DFT results

| Crystal | Space group | Functional | Result |
|---|---|---|---|
| SbSe | P-3m1 | r2SCAN+D4 | density 5.90 g/cm³; energy above competing phases 23 meV/atom; states at Fermi level 0.03 per eV per atom |
| orthorhombic LiTiO(PO4) | - | r2SCAN+rVV10 | density 3.26 g/cm³; energy above competing phases -16 meV/atom; cohesive energy 5.92 eV/atom |
| Cs2SnP2 | Ibam | r2SCAN+rVV10 | density 4.05 g/cm³; energy above competing phases 9 meV/atom; cohesive energy 2.95 eV/atom |
| VCoB3 | Cmcm | DFT-r2SCAN | density 5.83 g/cm³; energy above competing phases 290 meV/atom; cohesive energy 5.88 eV/atom; states at Fermi level 0.47 per eV per atom |
| Sn(NH3)ICl | P1 | r2SCAN+rVV10 | density 3.56 g/cm³; energy above competing phases 2 meV/atom; cohesive energy 3.19 eV/atom |
| BeB10C4 | C2 | r2SCAN+rVV10 | density 2.60 g/cm³; energy above competing phases 137 meV/atom; cohesive energy 6.53 eV/atom |
| K3VO4 | Pnma | r2SCAN+rVV10 | density 2.72 g/cm³; energy above competing phases -147 meV/atom; cohesive energy 4.79 eV/atom |
| Fe7Co2 | P-3m1 | DFT-r2SCAN | density 8.19 g/cm³; energy above competing phases 11 meV/atom; cohesive energy 4.79 eV/atom; states at Fermi level 0.33 per eV per atom |